Calculated properties

## stannite CuZn2GaSe4 (I-42m)
DFT-r2SCAN results
main Raman peak position: 180 cm⁻¹
strongest Raman peak area as % of total spectral area: 53
scattering efficiency of the strongest Raman-active phonon: 3800 ×10⁻⁹ per cm per sr
sum of the scattering efficiencies of all Raman lines: 7200 ×10⁻⁹ per cm per sr
average electronic dielectric constant: 7.67

## chalcopyrite silver aluminum diselenide (I-42d)
DFT-r2SCAN results
main Raman peak position: 174 cm⁻¹
strongest Raman peak area as % of total spectral area: 56
scattering efficiency of the strongest Raman-active phonon: 1200 ×10⁻⁹ per cm per sr
sum of the scattering efficiencies of all Raman lines: 2100 ×10⁻⁹ per cm per sr
average electronic dielectric constant: 6.11

## wolframite-type ScTaO4 (P2/c)
DFT-r2SCAN results
main Raman peak position: 629 cm⁻¹
strongest Raman peak area as % of total spectral area: 14
scattering efficiency of the strongest Raman-active phonon: 140 ×10⁻⁹ per cm per sr
sum of the scattering efficiencies of all Raman lines: 1000 ×10⁻⁹ per cm per sr
average electronic dielectric constant: 4.66

## InSiTe3 (P-31m)
r2SCAN+rVV10 and r2SCAN results
main Raman peak position: 114 cm⁻¹
strongest Raman peak area as % of total spectral area: 85
scattering efficiency of the strongest Raman-active phonon: 38000 ×10⁻⁹ per cm per sr
sum of the scattering efficiencies of all Raman lines: 45000 ×10⁻⁹ per cm per sr
average electronic dielectric constant: 11.01

## GaAlS3 (Cc)
DFT-r2SCAN results
main Raman peak position: 228 cm⁻¹
strongest Raman peak area as % of total spectral area: 51
scattering efficiency of the strongest Raman-active phonon: 780 ×10⁻⁹ per cm per sr
sum of the scattering efficiencies of all Raman lines: 1500 ×10⁻⁹ per cm per sr
average electronic dielectric constant: 4.95

## Ba4AgCuO6 (Cmcm)
DFT-r2SCAN results
main Raman peak position: 532 cm⁻¹
strongest Raman peak area as % of total spectral area: 45
scattering efficiency of the strongest Raman-active phonon: 10000 ×10⁻⁹ per cm per sr
sum of the scattering efficiencies of all Raman lines: 23000 ×10⁻⁹ per cm per sr
average electronic dielectric constant: 5.39

## ordered Sr0.5Ca0.5O2 (C2)
DFT-r2SCAN results
main Raman peak position: 863 cm⁻¹
strongest Raman peak area as % of total spectral area: 39
scattering efficiency of the strongest Raman-active phonon: 290 ×10⁻⁹ per cm per sr
sum of the scattering efficiencies of all Raman lines: 750 ×10⁻⁹ per cm per sr
average electronic dielectric constant: 3.14

## Sr(BrO3)2 (Cc)
DFT-r2SCAN results
main Raman peak position: 838 cm⁻¹
strongest Raman peak area as % of total spectral area: 14
scattering efficiency of the strongest Raman-active phonon: 120 ×10⁻⁹ per cm per sr
sum of the scattering efficiencies of all Raman lines: 850 ×10⁻⁹ per cm per sr
average electronic dielectric constant: 2.89

## dibarium trisilicate (Ba2Si3O8) (P21)
DFT-r2SCAN results
main Raman peak position: 1064 cm⁻¹
strongest Raman peak area as % of total spectral area: 11
scattering efficiency of the strongest Raman-active phonon: 14 ×10⁻⁹ per cm per sr
sum of the scattering efficiencies of all Raman lines: 130 ×10⁻⁹ per cm per sr
average electronic dielectric constant: 2.68

## Ca2MoO5 (C2)
DFT-r2SCAN results
main Raman peak position: 818 cm⁻¹
strongest Raman peak area as % of total spectral area: 30
scattering efficiency of the strongest Raman-active phonon: 180 ×10⁻⁹ per cm per sr
sum of the scattering efficiencies of all Raman lines: 600 ×10⁻⁹ per cm per sr
average electronic dielectric constant: 3.54

## LaWN3 (R3c)
DFT-r2SCAN results
main Raman peak position: 336 cm⁻¹
strongest Raman peak area as % of total spectral area: 26
scattering efficiency of the strongest Raman-active phonon: 17000 ×10⁻⁹ per cm per sr
sum of the scattering efficiencies of all Raman lines: 64000 ×10⁻⁹ per cm per sr
average electronic dielectric constant: 11.48

## ZnTa2O6 (Imm2)
DFT-r2SCAN results
main Raman peak position: 287 cm⁻¹
strongest Raman peak area as % of total spectral area: 14
scattering efficiency of the strongest Raman-active phonon: 160 ×10⁻⁹ per cm per sr
sum of the scattering efficiencies of all Raman lines: 1100 ×10⁻⁹ per cm per sr
average electronic dielectric constant: 5.10